According to GGA-PBE, Be3 Mn1 (Cmmm, #65) has a bulk modulus of 148 GPa.

According to r2SCAN+rVV10, RbNaO (R-3m) has a bulk modulus of 15 GPa.

According to r2SCAN+U, MnFeO3(OH) (P21) has a bulk modulus of 179 GPa.

According to GGA-PBE, B2 O1 Sc1 Ti2 (Cmmm, #65) has a bulk modulus of 196 GPa.

At the r2SCAN+rVV10 level, C2 K1 Pt1 Rb1 (P2_1/m, #11) shows a bulk modulus of 44 GPa.

At the r2SCAN meta-GGA level, SiO2 (Fd-3m) shows a bulk modulus of 157 GPa. As measured, SiO2 (amorphous) has a bulk modulus of 38 GPa (293 K).

At the GGA-PBE level, Cr1 N2 Nb1 (P-6m2, #187) shows a bulk modulus of 265 GPa.

According to GGA-PBE, Pt3Al (Pm-3m) has a bulk modulus of 225 GPa.

At the r2SCAN meta-GGA level, As2 Ca1 Ni2 (I4/mmm, #139) shows a bulk modulus of 94 GPa.

According to r2SCAN meta-GGA, Li4Sc2MgB2 (P-6m2) has a bulk modulus of 36 GPa.

According to r2SCAN meta-GGA, Ni1 Pt1 Si1 (Pnma, #62) has a bulk modulus of 219 GPa.

According to r2SCAN+rVV10, Bi2 Hg1 Ra2 (Cmc2_1, #36) has a bulk modulus of 28 GPa.

At the r2SCAN meta-GGA level, Sn1 Y1 Zr1 (Pnma, #62) shows a bulk modulus of 79 GPa.

At the r2SCAN meta-GGA level, Ge3 W5 (I4/mcm, #140) shows a bulk modulus of 256 GPa.

According to r2SCAN meta-GGA, F6 Mg1 Zr1 (R-3, #148) has a bulk modulus of 10 GPa.

According to r2SCAN+rVV10, zavaritskite (BiOF) has a bulk modulus of 108 GPa.

At the r2SCAN meta-GGA level, F6 Ni1 Pt1 (R-3, #148) shows a bulk modulus of 50 GPa.

At the GGA-PBE level, Nb1 S2 Ti1 (P-3m1, #164) shows a bulk modulus of 160 GPa.

According to r2SCAN+rVV10, F7 Tl3 (C2/c, #15) has a bulk modulus of 33 GPa.

At the GGA-PBE level, Nb2 Sn1 Ta1 (P4_2/mmc, #131) shows a bulk modulus of 169 GPa.

At the r2SCAN meta-GGA level, AlPO4 (I-4) shows a bulk modulus of 21 GPa. Experiment gives AlPO4 (berlinite, P3121) a bulk modulus of 29.3 GPa (298 K, adiabatic, constant electric field).

According to r2SCAN meta-GGA, C2 Nb3 Re2 W3 (P4mm, #99) (spin polarisation off) has a bulk modulus of 300 GPa.

At the r2SCAN+U level, Mo3 O8 (Cmmm, #65) shows a bulk modulus of 191 GPa.

At the r2SCAN meta-GGA level, Co9Ga8Ge2 (R-3m) shows a bulk modulus of 180 GPa.

At the r2SCAN meta-GGA level, ReO(PO4) (P-1) shows a bulk modulus of 77 GPa.

At the r2SCAN meta-GGA level, Be1 La1 Ni4 (P6/mmm, #191) shows a bulk modulus of 139 GPa.

At the r2SCAN meta-GGA level, C1 Mn1 N2 (R-3m, #166) shows a bulk modulus of 103 GPa.

According to r2SCAN+rVV10, As1 Cs1 K2 (Fm-3m, #225) has a bulk modulus of 18 GPa.

At the r2SCAN meta-GGA level, Ag1 Al3 Lu3 Ni2 (P-62m, #189) (spin polarisation off) shows a bulk modulus of 102 GPa.

At the r2SCAN meta-GGA level, Al9 N7 O3 (R3m, #160) shows a bulk modulus of 213 GPa.

At the r2SCAN meta-GGA level, Au1 Hf1 (P4/nmm, #129) shows a bulk modulus of 153 GPa.

According to r2SCAN+rVV10, Ac1 In1 Te4 Tl2 (I-42m, #121) has a bulk modulus of 30 GPa.